Task: estimate the r2SCAN result for Sr3Zn2Al [Pnma].
Answer: Bader partial charge averaged over Sr sites 1.24 e, Bader partial charge averaged over Zn sites -1.58 e and Bader partial charge averaged over Al sites -0.56 e

Q: What does r2SCAN give for In₃MoZr₄ [P4/mmm]?
A: The Bader partial charge averaged over Zr sites is 1.01 e, the Bader partial charge averaged over Mo sites is -1.24 e and the Bader partial charge averaged over In sites is -0.93 e.

Q: What does r2SCAN give for ZnPt₂Hf [Fm3̄m]?
A: The Bader partial charge averaged over Hf sites is 1.94 e, the Bader partial charge averaged over Pt sites is -1.22 e and the Bader partial charge averaged over Zn sites is 0.50 e.

Q: What does r2SCAN give for Al₄CuPt₃Y₂ [P4̄m2]?
A: The Bader partial charge averaged over Y sites is 1.81 e, the Bader partial charge averaged over Pt sites is -3.24 e, the Bader partial charge averaged over Cu sites is -0.94 e and the Bader partial charge averaged over Al sites is 1.77 e.

Task: estimate the r2SCAN result for FePd6Au5 [Cmmm].
Answer: Bader partial charge averaged over Fe sites 0.94 e, Bader partial charge averaged over Pd sites -0.03 e and Bader partial charge averaged over Au sites -0.16 e

Q: What does r2SCAN+rVV10 give for Al(HPO4)(H2PO4)·H2O [P21/c]?
A: The Bader partial charge averaged over Al sites is 2.63 e, the Bader partial charge averaged over H sites is 0.66 e, the Bader partial charge averaged over P sites is 3.91 e and the Bader partial charge averaged over O sites is -1.53 e.

Task: estimate the r2SCAN+U result for CoBaTe₂O₈ [C2/m].
Answer: Bader partial charge averaged over Ba sites 1.71 e, Bader partial charge averaged over Co sites 1.50 e, Bader partial charge averaged over Te sites 3.15 e and Bader partial charge averaged over O sites -1.19 e

Task: estimate the r2SCAN result for Zn₁₂Au₆Mg [R3̄].
Answer: Bader partial charge averaged over Mg sites 1.62 e, Bader partial charge averaged over Au sites -0.92 e and Bader partial charge averaged over Zn sites 0.33 e

Task: estimate the r2SCAN result for Au₃Y₂La₃ [Immm].
Answer: Bader partial charge averaged over La sites 1.34 e, Bader partial charge averaged over Y sites 0.70 e and Bader partial charge averaged over Au sites -1.77 e

Task: estimate the r2SCAN+rVV10 result for CeLiBr₅ [C2/c].
Answer: Bader partial charge averaged over Li sites 0.90 e, Bader partial charge averaged over Ce sites 2.06 e and Bader partial charge averaged over Br sites -0.59 e

Task: estimate the r2SCAN result for Ta₂BAs [P6₃/mmc].
Answer: Bader partial charge averaged over Ta sites 1.48 e, Bader partial charge averaged over B sites -1.77 e and Bader partial charge averaged over As sites -1.19 e

Q: What does r2SCAN give for PdIr₂Ta [P4/mmm]?
A: The Bader partial charge averaged over Ta sites is 1.74 e, the Bader partial charge averaged over Ir sites is -0.71 e and the Bader partial charge averaged over Pd sites is -0.32 e.

Q: What does r2SCAN+U give for MnAsO4 [Pnma]?
A: The Bader partial charge averaged over Mn sites is 1.92 e, the Bader partial charge averaged over As sites is 2.84 e and the Bader partial charge averaged over O sites is -1.19 e.

Task: estimate the r2SCAN result for V6CoIr [Pm-3].
Answer: Bader partial charge averaged over V sites 0.66 e, Bader partial charge averaged over Co sites -1.50 e and Bader partial charge averaged over Ir sites -2.47 e

Task: estimate the r2SCAN result for AuPtY₂ [Amm2].
Answer: Bader partial charge averaged over Y sites 1.74 e, Bader partial charge averaged over Pt sites -1.87 e and Bader partial charge averaged over Au sites -1.62 e

Task: estimate the r2SCAN+rVV10 result for C₁₂H₂₀N₁₀O₆Zn [P1̄].
Answer: Bader partial charge averaged over Zn sites 1.42 e, Bader partial charge averaged over C sites 0.35 e, Bader partial charge averaged over O sites -1.28 e, Bader partial charge averaged over N sites -0.63 e and Bader partial charge averaged over H sites 0.42 e